Simulation summary

Q: What does PBEsol give for trigonal PdAuSb2 (10-10) (P-3m1, no. 164) (14.7-Å-thick slab)?
A: The density of states within about 0.2 eV of the Fermi level is 0.460 states/eV per atom.

Q: What does AM05 give for a Ca-for-W substitution (Ca_W) in triclinic cupric tungstate (1-in-4 replacement) (remark: not the ground state)?
A: The net spin moment of the cell is 2.008 μB and the largest spin moment on one atom is 0.590 μB.

Q: What does r2SCAN+rVV10 give for hexagonal niobium(IV) selenide (P63/mmc, no. 194)?
A: The density of states within about 0.4 eV of the Fermi level is 0.602 states/eV per atom.

Task: estimate the PBEsol result for a neutral native F interstitial (F_i) in trigonal SrMn2F6 (P-31m, no. 162) (supercell size: 27 atoms).
Answer: net spin moment of the cell 29 μB and largest spin moment on one atom 4.353 μB

Task: estimate the HSE06 result for orthorhombic TaRh2 (001) (Pnma, no. 62) (8.2-Å-thick slab).
Answer: work function 4.25 eV

Q: What does HSEsol give for hexagonal W2MoCrN4 (11-20) (P-6m2, no. 187) (5.6-Å-thick slab) (remark: doubtful: it includes the strain energy of another functional's geometry)?
A: The surface energy is 2.46 J/m2.

Task: estimate the MS1 result for a Sn-for-Ni substitution (Sn_Ni) in tetragonal FePt2Ni (P4/mmm, no. 123) (1-in-8 replacement) (remark: doubtful).
Answer: net spin moment of the cell 39.71 μB

Task: estimate the HSE06 result for the (100) surface of MgPdAu6 (I4/mmm) (8.0 Å film).
Answer: calculated band gap 0.00 eV

Q: What does TPSS give for tetragonal ordered TaVGe0.5Si0.5 (P4mm, no. 99)?
A: The density of states within about 0.4 eV of the Fermi level is 0.554 states/eV per atom.

Task: estimate the sX-LDA result for tetragonal InAl2P2Sb (100) (I-4m2, no. 119) (4.1-Å-thick slab).
Answer: ionization energy 5.38 eV

Q: What does PBEsol give for orthorhombic Ca2AuGa (010) (Amm2, no. 38) (8.2-Å-thick slab)?
A: The density of states within about 0.2 eV of the Fermi level is 0.887 states/eV per atom.

Q: What does BLYP give for a Zr-for-Nb substitution (Zr_Nb) in trigonal niobium hemicarbide (P-3m1, no. 164) (1-in-18 replacement)?
A: The density of states within about 0.4 eV of the Fermi level is 0.557 states/eV per atom.

Task: estimate the PBEsol result for a neutral native O interstitial (O_i) in monoclinic lead(II) zirconate (P21/c, no. 14) (40-atom simulation cell, with respect to the elemental phases).
Answer: defect formation energy 0.81 eV

Q: What does r2SCAN give for tetragonal LaY3Ag2 (110) (P4/mmm, no. 123) (10.1-Å-thick slab)?
A: The density of states within about 0.2 eV of the Fermi level is 1.054 states/eV per atom.

Q: What does HSE06 give for tetragonal ZrCoPt2 (100) (I4/mmm, no. 139) (5.8-Å-thick slab)?
A: The density of states within about 0.2 eV of the Fermi level is 0.462 states/eV per atom, the spin polarisation near the Fermi level is -10.05 % and the largest spin moment on one atom is 2.296 μB.

Q: What does PBEsol give for a neutral Ge monovacancy (V_Ge) in a sheet of germanium(II) sulfide (32-atom supercell, Ge-rich conditions)?
A: The defect formation energy is 2.17 eV.

Q: What does PET-OMat-S (machine-learned potential) give for orthorhombic ScTiN (010) (Pnma, no. 62) (9.4-Å-thick slab)?
A: The surface energy is 1.71 J/m2.

Q: What does vdW-DF-C09 give for a Re-for-Sr substitution (Re_Sr) in tetragonal perovskite strontium hafnium oxide (1-in-6 replacement) (remark: doubtful: it includes the strain energy of another functional's geometry)?
A: The substitution energy is 11.14 eV.

Task: estimate the PBEsol result for a (11-20)-cut slab of tungsten hemicarbide (thickness ~10 Å, Mo replacing the outermost W atoms).
Answer: work function 3.58 eV

Task: estimate the PBEsol result for tetragonal AgGa2Se4 (I-4, no. 82).
Answer: lattice constant a 5.562 Å and lattice constant c 10.87 Å

Task: estimate the TPSS result for a neutral He interstitial defect (He_i) in rhombohedral ordered CaSn0.75Ge0.25N2 (R-3m, no. 166) (32-atom simulation cell, with respect to the elemental phases) (remark: doubtful: it includes the strain energy of another functional's geometry).
Answer: defect formation energy 2.16 eV

Task: estimate the LDA result for Ag substituting for Mn in Na2MnTiS4 (P2/m) (1 in 4) (remark: doubtful: it includes the strain energy of another functional's geometry).
Answer: substitution energy 1.56 eV

Q: What does vdW-DF3-opt2 give for a neutral Ca monovacancy (V_Ca) (next to 6 Cu and 6 P) in trigonal Ca3Cu2Zn2P4 (P-3m1, no. 164) (supercell size: 33 atoms)?
A: The calculated gap between filled and empty levels is 0.000 eV.

Q: What does r2SCAN give for the (110) surface of Mn3Ni2 (P4/mmm) (7.8 Å film)?
A: The surface energy is 1.87 J/m2.

Q: What does PET-OMat-S (machine-learned potential) give for tetragonal CdZn2SeTe2 (I-4m2, no. 119)?
A: The bulk modulus is 43 GPa.

Task: estimate the r2SCAN result for a neutral Hf monovacancy (V_Hf) (site 1 of 4) in triclinic Hf4Zr3C2N5 (P1, no. 1) (42-atom simulation cell, with respect to the elemental phases).
Answer: defect formation energy 2.14 eV

Q: What does r2SCAN give for Zn3SSe2 (Cc)?
A: The volume is 21.6 Å³/atom.

Q: What does PBEsol give for tetragonal Li3Hg2In3Se8 (P-4, no. 81)?
A: The energy of formation is -0.68 eV/atom.

Task: estimate the r2SCAN+D3(BJ)-ATM result for trigonal ordered LiBa0.5Sr0.5Sb (11-20) (P-3m1, no. 164) (12.1-Å-thick slab).
Answer: electron affinity 2.36 eV

Q: What does r2SCAN+D4 give for Ca10N4SeS3 (P1)?
A: The volume is 20.8 Å³/atom.

Task: estimate the PBEsol result for KRhSe2 (P-3m1) (remark: without LO-TO splitting).
Answer: top optical phonon 239 cm-1

Task: estimate the PBEsol result for a H-for-O substitution (H_O) (2-fold site) in trigonal ordered Ba1.5Ca0.5GeO4 (P-3m1, no. 164) (1-in-16 replacement).
Answer: substitution energy 5.39 eV